{"formula": "HfSSe", "sg": "C2/m", "case": "+3.6% shear strain between [010] and [100]", "xc": "GW (G0W0 from PBE)", "theoretical direct band gap [eV]": 1.079}
{"formula": "cubic CaPd2", "sg": "Fd-3m", "case": "using the BaPd2 cell parameters", "xc": "LDA", "mean density of states in a window of roughly ±0.2 eV centred on EF [states/eV per atom]": 0.595}
{"formula": "LaZn2AlAs", "sg": "P4/nmm", "xc": "GGA-PBEsol", "formation enthalpy [eV/atom]": -0.47}
{"formula": "orthorhombic YScInN3", "sg": "Imm2", "case": "[001], [100] shear strain component = +3.6%", "xc": "GGA-PBEsol", "remark": "without LO-TO splitting", "maximum zone-center phonon frequency (no LO-TO splitting) [cm⁻¹]": 547}
{"formula": "tetragonal K6O2BrI", "sg": "P4/mmm", "xc": "GGA-PBEsol", "mh* (harmonic average over directions) [m_0]": 1.242}
{"formula": "rhombohedral Cs4GaVCl12", "sg": "R-3m", "xc": "GGA-PBE", "remark": "doubtful: it includes the strain energy of another functional's geometry", "formation enthalpy [eV/atom]": -1.53}
{"formula": "monoclinic Sn4Ge2Se3Te3", "sg": "P2/m", "case": "under 4 GPa", "xc": "r²SCAN", "average volume per atom [Å³/atom]": 26.2}
{"formula": "tetragonal CoIn2Ni", "sg": "P4/mmm", "xc": "MACE-MPA-0 (machine-learned potential)", "modulus of rigidity (Hill average) [GPa]": 47.24, "E_VRH [GPa]": 125.5, "C11 [GPa]": 202.8, "C12 [GPa]": 58.84, "C13 [GPa]": 104.5, "C33 [GPa]": 159.5}